At the r2SCAN+rVV10 level, CsSbTe2 (space group R-3m) shows a computed E_g^dir of 1.41 eV.